formula	symmetry	system	functional	remark	result
AgIn₄	I4/m, tetragonal	-	optB86b-vdW	-	average DOS within approximately ±0.2 eV of the Fermi level 0.464 states/eV per atom
LaPt₂Zn₄(001) surface	P4₂/mnm, tetragonal	10.5 Å film	r²SCAN+SOC	doubtful	average DOS within approximately ±0.2 eV of the Fermi level 0.480 states/eV per atom
Cs₂NaMnH₆(11-20) surface	P-3m1, trigonal	12.4 Å film	GGA-PBEsol	-	maximum atom-resolved spin moment 1.785 μ_B
BaCu	R-3m	La substituting for Ba, 1 in 14	r²SCAN	-	substitution energy 0.06 eV
Mg₉CdAu₆	P1, triclinic	middle pair	r²SCAN	-	d_min(Cd–Cd) 3.413 Å
MgRuIrGe	F-43m, cubic	neutral Ge vacancy (V_{Ge}), 32-atom cell	PBEsol+DMFT	-	largest long-lived d-shell local moment in the paramagnetic state 0.198 μ_B; instantaneous d-shell moment (maximum over sites) 1.408 μ_B
Ti₂WAl	Fm-3m, cubic	neutral Al-on-W antisite defect (Al_{W}), 32-atom cell	TM	-	average DOS within approximately ±0.4 eV of the Fermi level 0.589 states/eV per atom
Cd₂HgS₂Te	I-4m2, tetragonal	-	Stillinger-Weber (force field)	-	volume 27.7 Å³ per atom